{"compound": "Al7BN8", "space_group": "Cm", "system": "interstitial Pt (Pt_i), an ordered alloy, with the pure elements as reservoirs", "method": "HSE06 hybrid DFT", "remark": "a lower state may be missing; a hybrid suits this metal reservoir poorly; not checked against measurements", "defect formation enthalpy with the Fermi energy at midgap [eV]": 3.12, "most stable charge state with the Fermi level at midgap [e]": 0.00, "defect formation energy at the valence band maximum (q = +4) [eV]": -0.01, "defect formation energy at the valence band maximum (q = +2) [eV]": 1.01, "defect formation energy at the valence band maximum (q = +1) [eV]": 1.78, "defect formation energy at the valence band maximum (q = 0) [eV]": 3.12}
{"compound": "F on O's site in amorphous In-Ga oxide (In:Ga = 1:1)", "method": "r2SCAN meta-GGA", "remark": "a learned potential made the glass; not checked against measurements; a lower hop is often missed; one hop doesn't show how mobile it is", "σ(Ea) over sites, lowest single hop of F, q = +1 [eV]": 0.67}
{"compound": "SiC (silicon carbide)", "space_group": "F-43m", "system": "Na_i at the Si-terminated core of the 90° Shockley partial, Burgers vector 1/6⟨112⟩, line along ⟨110⟩, glide plane (111), core structure: glide set, with the double-period reconstruction, one defect per 12.3 Å of line", "method": "r2SCAN meta-GGA", "shortest interatomic distance to Na at the core in charge state +1 [Å]": 2.17, "q_Löwdin(Na) at the dislocation core, defect charge q = +1 [e]": 0.80, "core-centre distance of the minimum-energy site, charge +1 [Å]": 1.6, "excess Voronoi volume of its most stable site in the clean dislocation core, for charge state +1 [%]": 5.3}
{"compound": "(001)-oriented polar orthorhombic ZrO2 (space group Pca2_1) between short-circuited (110)-oriented tungsten electrodes", "system": "8 cation planes thick, bcc W strained to fit the film, abrupt single-domain model, polarization counted from cubic fluorite, with 1/2 N added for each outermost cation at its top interface, polarized toward the top interface", "method": "RPBE on r2SCAN+rVV10 geometries", "remark": "not checked against measurements", "out-of-plane E-field in the film (negative if depolarizing) [MV/cm]": -0.3}